According to r²SCAN+rVV10 with HSE06 band edges, tetragonal Sr₂Nb₅O₉(001) on an orthorhombic Si₂N₂O(010) substrate (remark: this method failed a lab check: a barrier's change between two metals on one substrate) has an electron barrier height of 2.56 eV and a hole barrier height of 4.09 eV.
At the r²SCAN+rVV10 with HSE06 band edges level, cubic Ir(110) on a cubic Cu₃TaS₄(110) substrate (remark: this method failed a lab check: a barrier's change between two metals on one substrate) shows an electron barrier height of 1.42 eV and a hole barrier height of 1.42 eV.
According to r²SCAN+rVV10 with HSE06 band edges, P-3m1 PtSe2(0001) on Pnma Ca3AsN(110) (remark: this method failed a lab check: a barrier's change between two metals on one substrate) has an electron barrier height of 1.55 eV and a hole barrier height of 0.0780 eV.
According to r²SCAN+rVV10 with HSE06 band edges, P63/mmc NbSe2(0001) on Immm LiC(112) (remark: this method failed a lab check: a barrier's change between two metals on one substrate) has an electron barrier height of 3.09 eV and a hole barrier height of 1.55 eV.
At the r²SCAN+rVV10 with HSE06 band edges level, cubic Rh(100) on a tetragonal BaCu₂O₂(001) substrate (remark: this method failed a lab check: a barrier's change between two metals on one substrate) shows an electron barrier height of 0.939 eV and a hole barrier height of 1.64 eV.
According to r²SCAN+rVV10 with HSE06 band edges, P63/mmc Nb2AlC(0001) on P63/m Ba4Ta2O9(0001) (remark: this method failed a lab check: a barrier's change between two metals on one substrate) has an electron barrier height of 4.75 eV and a hole barrier height of 0.853 eV.
According to r²SCAN+rVV10 with HSE06 band edges, cubic Nb₃Te(100) on a triclinic HfZrO₄(001) [baddeleyite (001)] substrate (remark: this method failed a lab check: a barrier's change between two metals on one substrate) has an electron barrier height of 1.30 eV and a hole barrier height of 4.07 eV.
According to r²SCAN+rVV10 with HSE06 band edges, orthorhombic AuSn₄(110) on a tetragonal AuBr(001) substrate, coincidence cell 2 (remark: this method failed a lab check: a barrier's change between two metals on one substrate) has an electron barrier height of 0.993 eV and a hole barrier height of 1.51 eV.
At the r²SCAN+rVV10 with HSE06 band edges level, the NbS₂/1L-BiOI junction (remark: this method failed a lab check: a barrier's change between two contacts, against spectra) shows an electron barrier height of 1.33 eV and a hole barrier height of 0.728 eV.
At the r²SCAN with hybrid band edges level, 4H-SiC covered by a-Y₀.₉In₀.₁O₁.₅ (remark: a learned potential made the glass; this method failed a lab check: barrier for electrons) shows an electron barrier height of 0.0270 eV.
According to r²SCAN+rVV10 with HSE06 band edges, P-6m2 TaN(11-20) on Cm AlGa3N4(010) [wurtzite (11-20)] (remark: this method failed a lab check: a barrier's change between two metals on one substrate) has an electron barrier height of 1.60 eV and a hole barrier height of 2.14 eV.
According to r²SCAN+rVV10 with HSE06 band edges, cubic Pt(111) on a HfO₂(210) [Pca2₁] substrate (remark: this method failed a lab check: a barrier's change between two metals on one substrate) has an electron barrier height of 3.36 eV and a hole barrier height of 2.68 eV. Measurements on Pt on HfO2 find a Schottky barrier for electrons of 3.3 eV (film, from band gap minus valence band offset, XPS) and a Schottky barrier for holes of 2.8 eV (film, valence band top relative to Pt Fermi level, XPS).
According to r²SCAN+rVV10 with HSE06 band edges, cubic FeCo(110) on a tetragonal BaTiO₃(110) substrate (remark: this method failed a lab check: a barrier's change between two metals on one substrate) has an electron barrier height of 0.0376 eV and a hole barrier height of 3.25 eV.
At the r²SCAN+rVV10 with HSE06 band edges level, hexagonal NbSe₂(0001) on a tetragonal BaTiO₃(100) substrate (remark: this method failed a lab check: a barrier's change between two metals on one substrate) shows an electron barrier height of 2.65 eV and a hole barrier height of 0.635 eV.
At the r²SCAN with hybrid band edges level, amorphous La2Si2O7 on 4H-SiC (remark: a learned potential made the glass; this method failed a lab check: barrier for electrons) shows an electron barrier height of 1.74 eV.
At the r²SCAN+rVV10 with HSE06 band edges level, hexagonal V₂AlC(0001) on an orthorhombic AlInN₂(100) [wurtzite (11-20)] substrate (remark: this method failed a lab check: a barrier's change between two metals on one substrate) shows an electron barrier height of 0.0188 eV and a hole barrier height of 2.50 eV.